First-principles data

Calculations on W2MoAl3N6 (P3m1) with r2SCAN meta-GGA (remark: doubtful) yield a N(E) within ~0.4 eV of EF of 0.280 states/eV per atom.

Calculations on PbGeSn2Se3Te (Amm2) with rMGGAC yield a harmonic mean of the directional hole effective masses of 0.180 m₀.